Calculated properties

Within rev-vdW-DF2, Mo(C6H6)2 adsorbed on Mo(111) (remark: this method missed its lab check on binding energies) is found to have an adsorption free energy in the harmonic approximation at 200 °C and 10 Pa of -0.23 eV, an adsorption free energy in the harmonic approximation at 300 °C and 10 Pa of 0.02 eV and an adsorption free energy in the harmonic approximation at 400 °C and 10 Pa of 0.27 eV.
Al(C2H5)2(acac) adsorbed on Al/Cu-terminated θ-CuAl2(101) (acac: acetylacetonate) was studied in r2SCAN+rVV10//rev-vdW-DF2 (remark: the same calculation in rev-vdW-DF2 missed its lab check on binding energies), where its adsorption free energy in the harmonic approximation at 200 °C and 10 Pa equals 0.20 eV, its adsorption free energy in the harmonic approximation at 300 °C and 10 Pa equals 0.53 eV and its adsorption free energy in the harmonic approximation at 400 °C and 10 Pa equals 0.86 eV.
Within r2SCAN+rVV10//rev-vdW-DF2, cyclo[CH<sub>2</sub>CH<sub>2</sub>CH<sub>2</sub>CH<sub>2</sub>CH<sub>2</sub>CH<sub>2</sub>] adsorbed on the mixed Si/Ti termination of C54-TiSi<sub>2</sub>(131), axes labelled a < b < c (remark: the same calculation in rev-vdW-DF2 missed its lab check on binding energies) is found to have an adsorption free energy in the harmonic approximation at 200 °C and 10 Pa of 0.30 eV, an adsorption free energy in the harmonic approximation at 300 °C and 10 Pa of 0.53 eV and an adsorption free energy in the harmonic approximation at 400 °C and 10 Pa of 0.77 eV.
Within rev-vdW-DF2, Rh(cod)Cp adsorbed on Rh(100) (cod: 1,5-cyclooctadiene) (remark: this method missed its lab check on binding energies) is found to have an adsorption free energy in the harmonic approximation at 200 °C and 10 Pa of -0.67 eV, an adsorption free energy in the harmonic approximation at 300 °C and 10 Pa of -0.39 eV and an adsorption free energy in the harmonic approximation at 400 °C and 10 Pa of -0.12 eV.